{"compound": "monoclinic HfO2(010) between TiN(001) electrodes with 7.5 more O per nm²", "system": "Hf atom (bonded to 7 O at 2.04 to 2.38 Å; 2.1 Å from the defect's centre; 3.2 Å into the monoclinic HfO2(010) from the electrode's outer plane) at an O vacancy (2.1 Å into the monoclinic HfO2(010) from the electrode's outer plane) in a stack", "method": "LAK ΔSCF on r2SCAN geometries", "remark": "atoms' shifts narrowly missed their lab check; one small model of the interface; includes a wider rearrangement of the stack; the frozen core made Hf's shifts 21% too large in test molecules", "defect-induced shift in the Hf 4f binding energy of the same atom [eV]": 0.12}
{"compound": "cubic zirconium mononitride (ZrN)", "space_group": "No. 225", "system": "Sn(i) center", "method": "optB86b-vdW on r2SCAN geometries", "remark": "not checked against measurements; it pushes an atom of N off its site", "impurity formation energy of Sn with μ_Sn = E_bulk(Sn) [eV]": 12.17}
{"compound": "OH-terminated α-Al2O3(0001) with 15.3 bridging OH nm⁻²", "system": "band of the symmetric Mo-F stretch of F bonded to Mo (mixed with the Al-O stretch of OH bonded to two Al; bend of OH bonded to two Al; one mode per cell) at the reacting site after the step O-H* + MoF6 → O-MoF5* + HF, cell area 1.4 nm²", "method": "r2SCAN+rVV10", "remark": "such values missed their lab check in r2SCAN+rVV10; the product may have lower forms", "harmonic vibrational frequency [cm⁻¹]": 693}
{"compound": "rock-salt TiN", "space_group": "Fm-3m", "system": "Ta on Ti's site next to a vacancy of Ti, in the lowest form on its migration path", "method": "PBEsol", "remark": "not checked against measurements", "lowest principal value of the force dipole tensor (positive when it dilates the crystal) [eV]": -1.3, "intermediate principal elastic dipole component (sign convention: positive = expansive) [eV]": -0.9, "largest principal value of the elastic dipole tensor (positive for lattice expansion) [eV]": -0.4}
{"compound": "isolated Li⁰–Kr⁰ atom pair", "system": "lowest-energy state found, with respect to the isolated atoms", "method": "scalar-relativistic CCSD(T)", "remark": "not checked against measurements", "energy relative to the separated atoms at R = 0.1 Å [eV]": 7567.1, "energy relative to the separated atoms at R = 0.125 Å [eV]": 5254.3, "energy relative to the separated atoms at R = 0.15 Å [eV]": 3806.2, "energy relative to the separated atoms at R = 0.2 Å [eV]": 2181.7, "energy relative to the separated atoms at R = 0.25 Å [eV]": 1377.3, "energy relative to the separated atoms at R = 0.3 Å [eV]": 940.1}
{"compound": "Co native oxide surface model: wurtzite CoO(0001), 5.7 OH/nm², all bridging", "system": "reaction OH* + Hacac → acac* + H2O (Hacac = acetylacetone (enol)), 1.40 nm² supercell", "method": "HSE06-D3(BJ)//r2SCAN+rVV10", "remark": "r2SCAN+rVV10 missed its lab check on barriers", "activation barrier from the adsorbed state [eV]": 0.12, "apparent activation energy relative to the separated reactants [eV]": -0.60}
{"compound": "amorphous Si3N4 with 4.3 NH2 and 4.3 NH per nm²", "system": "reaction N-H* + PH2(tBu) → N-PH2* + isobutane (PH2(tBu) = (tert-butyl)phosphine), 1.16 nm² cell", "method": "r2SCAN+rVV10", "remark": "not checked against measurements; its edge-sharing tetrahedra may be unusually reactive; one patch of a glass that a learned potential made; the slab has a lower form", "ΔE, separated reactants → adsorbed products [eV]": -0.48, "reaction energy from the separated reactants to the separated products [eV]": -0.15, "energy of the separated products relative to the separated reactants, with surface annealing [eV]": -0.31, "gaseous product desorption energy [eV]": 0.33}
{"compound": "single N2 molecule in an interstitial position in low-density (4.75 g/cm³) amorphous InGaZnO4", "system": "charge state 0, molecular N2, neither N atom bonded to a metal", "method": "r2SCAN", "remark": "a learned potential made the glass", "N–N bond length [Å]": 1.093, "harmonic frequency of the defect's highest localized mode with the host clamped [cm⁻¹]": 2418, "average Bader charge of those N atoms [e]": -0.01}
{"compound": "isolated Na⁰–Br⁰ atom pair", "system": "energies in the center-of-mass system, classical scattering by the repulsive branch of the lowest state identified", "method": "scalar-relativistic CCSD(T)", "remark": "not checked against measurements", "MTCS at 100 eV [Å²]": 3.09, "MTCS at 300 eV [Å²]": 1.78, "MTCS at 1000 eV [Å²]": 0.881, "MTCS at 3000 eV [Å²]": 0.399}
{"compound": "O vacancy near the monoclinic-HfO2(001)/amorphous-SiO2 interface", "system": "distance to interface 1 = 6.2 Å, in a-SiO2, Si coordination number 2", "method": "HSE06", "remark": "one site in one model", "net spin moment, q = 0 [Bohr magnetons]": 0.00, "minimum Si–Si distance across the vacancy (q = 0) [Å]": 2.32}
{"compound": "AlBrCl2 adsorbed on the (110) facet of Al3Ti with Al as the terminating layer", "method": "rev-vdW-DF2", "remark": "this method missed its lab check on binding energies", "ΔG_ads (harmonic approximation, 200 °C, 10 Pa) [eV]": -0.80, "ΔG_ads (harmonic approximation, 300 °C, 10 Pa) [eV]": -0.54, "ΔG_ads (harmonic approximation, 400 °C, 10 Pa) [eV]": -0.28}
{"compound": "amorphous In-Ga-Zn oxide (In:Ga:Zn = 1:3:2)", "system": "Ga atom (with a share of the trapped electrons; neighbours O at 1.85, 2.01 and 2.08 Å; nearest metal Zn at 2.57 Å; 1.59 Å from the defect) at an O vacancy holding one H (charge -1; as H on metal; the missing O was bonded to 1 In, 1 Ga and 1 Zn; nearest metals Zn at 1.5 Å, Ga at 1.6 Å, In at 2.4 Å, Ga at 3.1 Å and Zn at 3.3 Å)", "method": "LAK ΔSCF on r2SCAN geometries", "remark": "not checked against measurements; a learned potential made the glass; the structure isn't a minimum in HSE06; metals trap two of the electrons, and in HSE06 such forms are almost never as stable as charge +1; without the cell's charged background, about 0.2 eV higher per unit of positive charge", "Ga 2p core-level shift (CLS) from the mean Ga binding energy in the pristine film [eV]": -0.49}
{"compound": "Ti(NEtMe)4 adsorbed on α-cristobalite SiO2(101) with 4.9 single silanols per nm²", "system": "coverage 0.61 per nm², intact", "method": "rev-vdW-DF2//r2SCAN+rVV10", "remark": "the same calculation in r2SCAN+rVV10 missed its lab check; at best metastable, as a reacted form is lower in r2SCAN+rVV10", "adsorption energy (negative if bound) [eV]": -1.10}
{"compound": "amorphous In-Ga-Zn oxide (In:Ga:Zn = 3:1:1)", "system": "O atom (bonded to 3 In and 1 Zn; 3.17 Å from the defect) at an O vacancy holding two H (charge 0; as two H on metals; the missing O was bonded to 1 In and 3 Zn; nearest metals Zn at 1.9 Å, Zn at 2.1 Å, In at 2.1 Å, Zn at 2.8 Å and Zn at 3.3 Å)", "method": "r2SCAN", "remark": "such values missed their lab check; a learned potential made the glass", "¹⁷O quadrupolar coupling constant C_Q [MHz]": 2.63, "ηQ": 0.87}
{"compound": "amorphous 1:3:6 indium-gallium-zinc oxide", "system": "Zn atom (bonded to 4 O; 3.53 Å from the defect) at interstitial H (charge -1; as a hydroxyl; nearest metals Zn at 2.5 Å, Zn at 2.6 Å, In at 2.7 Å, Ga at 3.0 Å and Zn at 3.0 Å)", "method": "r2SCAN", "remark": "not checked against measurements; a learned potential made the glass; it may ionize in a larger cell; metals trap two of the electrons, and in HSE06 such forms are almost never as stable as charge +1; includes a lasting rearrangement of the glass; without the cell's charged background, about 0.2 eV higher per unit of positive charge; with the core hole its sign may differ", "ΔEB(Zn 1s, initial state) with respect to the pristine-film Zn average [eV]": -0.01, "initial-state chemical shift of the Zn 1s XPS binding energy from the same atom's defect-free value [eV]": -0.19}
{"compound": "indium-doped wurtzite GaN (33.3% of cation sites)", "system": "(0001) growth plane, -2% biaxial strain, one quasi-random Ga32In16N48 simulation cell, free of domain walls", "method": "r2SCAN", "remark": "not checked against measurements", "second-order elastic constant C11 [GPa]": 327, "second-order elastic constant C12 [GPa]": 148, "second-order elastic constant C13 [GPa]": 105, "second-order elastic constant C33 [GPa]": 363, "second-order elastic constant C44 [GPa]": 73}